Calculated properties

crystal & case & method & remark & result \\
\hline
freestanding ZrO2 membrane with (001) faces and 6 cation layers, derived from the monoclinic P21/c polymorph & 2×1 in-plane supercell, bare slab, 1 La replacing Zr plus 1 F replacing O in a 54 Å² cell, dopants one cation layer below the surface & r2SCAN+rVV10 & not checked against measurements; the k-mesh can miss a band edge & ionization energy of the surface near the dopants 8.23 eV; ionisation potential of the surface furthest from the dopants 7.87 eV; surface electron affinity on the side of the slab closer to the dopants 4.17 eV; depth of the conduction band minimum below the vacuum level of the far face 3.82 eV; calculated energy gap (counting any surface states) 4.05 eV \\
free-standing wz-AlN(11-20) (bulk space group P6_3mc, thickness of 10 cation layers) & 4 H2O adsorbed on each surface per 27 Å² cell & r2SCAN+rVV10 & the same calculation in HSE06 missed its lab check; some molecules are loosely bound and turn easily; sensitive to the arrangement of H; the k-mesh can miss a band edge & bulk-referenced ionization potential (average of the two surfaces) 5.98 eV \\
free-standing wz-AlN(0001) (bulk space group P6_3mc, thickness of 7 cation layers) & 2 × 2, OH⁻ and H⁺ adsorbed on the positive and negative faces respectively, 3 of each per cell, 1 Y for Al per 33 Å² cell in the outermost cation layer on the negative side & r2SCAN+rVV10 & not checked against measurements; includes a lasting rearrangement of the host; sensitive to the arrangement of H; the k-mesh can miss a band edge & IP of the P+ surface 5.37 eV; IP (P⁻ surface) 1.51 eV; EA (positive polar face) 4.96 eV; electron affinity (negative polarization face) 1.09 eV; calculated energy gap (counting any surface states) 0.42 eV \\
slab model of the antipolar orthorhombic Pbca Hf0.5Zr0.5O2 (001) surface (free-standing, 6 cation layers) & indexed on a 10.0 × 5.2 × 5.1 Å cell, Hf and Zr in alternate planes, bare, 1 Sr for Hf and 1 O vacancy per 53 Å² cell, dopants in the second cation layer & r2SCAN+rVV10 & not checked against measurements; includes a lasting rearrangement of the host; the k-mesh can miss a band edge & ionization energy of the surface near the dopants 8.43 eV; ionisation potential of the surface furthest from the dopants 6.39 eV; surface electron affinity on the side of the slab closer to the dopants 5.15 eV; depth of the conduction band minimum below the vacuum level of the far face 3.11 eV; calculated energy gap (counting any surface states) 3.28 eV \\